Calculated properties

- 4H-SiC, C vacancy complexed with a Mg-on-Si substitution, 4H polytype, charge -1, spin 1/2, on the hexagonal site of C and the quasi-cubic site of Si, about Cs symmetry, nucleus: C with 4 Si at 1.88 to 1.91 Å, 1.88 Å from the atom with the most spin: r²SCAN on HSE06 geometries (remark: in a test radical the isotropic part was over 25% off the all-electron value) ¹³C isotropic hyperfine parameter a_iso 24.0 MHz, dipolar ¹³C hyperfine coupling constant T (A∥ = a_iso + 2T) 4.93 MHz